DFT results

| Formula | Case | Functional | Remark | Result |
|---|---|---|---|---|
| a-InGaZnO4 (cooling rate 3 K/ps) | O atom (bonded to 2 In, 1 Ga and 1 Zn; to 1 In, 1 Ga and 1 Zn without the defect; 3.10 Å from the defect) at an O vacancy (charge 0; the missing O was bonded to 1 In, 1 Ga and 2 Zn; nearest metals Zn at 1.7 Å, Ga at 1.8 Å, Zn at 2.3 Å, In at 2.4 Å and Zn at 2.9 Å) | r2SCAN | such values missed their lab check; a learned potential made the glass; the sign means little, as η is near 1 | ¹⁷O quadrupolar coupling constant C_Q 2.94 MHz; EFG tensor asymmetry 0.93 |
| a-In–Ga–Zn–O with cation ratio In:Ga:Zn = 4:2:3 | O atom (bonded to 1 In, 1 Ga and 2 Zn; 2.94 Å from the defect) at an O vacancy holding one H (charge +1; as H on metal; the missing O was bonded to 1 In, 1 Ga and 1 Zn; nearest metals Ga at 1.8 Å, In at 2.1 Å, Zn at 2.4 Å, In at 3.2 Å and Zn at 3.3 Å) | LAK on r2SCAN geometries | such values missed their lab check; a learned potential made the glass; the sign means little, as η is near 1 | ¹⁷O quadrupolar coupling constant C_Q 2.36 MHz |
| a-In–Ga–Zn–O with cation ratio In:Ga:Zn = 2:1:1 | O atom (bonded to 1 Ga and 2 Zn at 1.84 to 1.89 Å), quenched sample no. 6, free of defects | r2SCAN | such values missed their lab check; a learned potential made the glass | ¹⁷O quadrupolar coupling constant C_Q 5.61 MHz; EFG tensor asymmetry 0.24 |